First-principles data

When MoWVSnS8 (Cm, no. 8) is calculated with r²SCAN, the net magnetic moment μ is 0.1 μB/atom. We ran LDA on Hg substituting for In in InAl6Sb7 (R3m) (1 in 4) (remark: doubtful: it includes the strain energy of another functional's geometry) and found that its ΔE_sub is 0.5 eV. We ran PBEsol+DMFT on V3PO7 (R3m) and found that its maximum dynamically screened moment of a d shell in the paramagnetic state is 1.953 Bohr magnetons and its largest equal-time local magnetic moment of any d shell is 2.163 Bohr magnetons. When a Bi_V center (site 3 of 3) in Ba2V3O9 (P2_1, no. 4) (1 in every 6 substituted) is calculated with r²SCAN (remark: doubtful), the maximum spin magnetic moment on a single atom is 0.000 Bohr magnetons. When the (110) surface plane of ordered In0.5Al0.5P (I-42d, no. 122) (thickness t = 8.0 Å) is calculated with HSE, the electron affinity χ is 3.8 eV. We ran GGA-PBEsol on Mg4Ga2N (I4_1/amd, no. 141) and found that its single-crystal elastic constant C33 is 118.5 GPa, its single-crystal elastic constant C44 is 64.42 GPa, its Poisson's ratio νH in the Hill approximation is 0.181, its longitudinal sound speed in the polycrystalline material is 6.278 km/s, its polycrystalline shear wave velocity is 3.917 km/s and its Debye temperature from elastic wave velocities is 508.5 K. When the (110) surface plane of RhCu5 (P4/mmm, no. 123) (thickness t = 5.5 Å) is calculated with GGA-PBEsol (remark: doubtful), the mean density of states in a window of roughly ±0.2 eV centred on EF is 0.884 states/eV per atom. We ran GGA-PBEsol on Y3PSe2 (P-3m1, no. 164) and found that its enthalpy of formation is -1.9 eV per atom. We ran BLYP on the (001) surface plane of Sc3Zn4Al2 (C2/m, no. 12) (thickness t = 21.8 Å) (remark: doubtful: it includes the strain energy of another functional's geometry) and found that its γ_surf is 1.0 J m-2. When Zr4Ru (I4/m, no. 87) is calculated with GGA-PBEsol, the lowest q = 0 optical phonon frequency ν_opt (minus sign if imaginary) is 91.60 cm-1. When the (110) surface plane of ordered Ba0.5Sr1.5Zn (C2/m, no. 12) (thickness t = 8.6 Å) is calculated with HSE, the calculated VBM–CBM gap is 0.0 eV. When K2PdTe2 (Cmc21) is calculated with SCAN+rVV10, the hole conductivity effective mass (directional harmonic mean) is 1.410 m_0.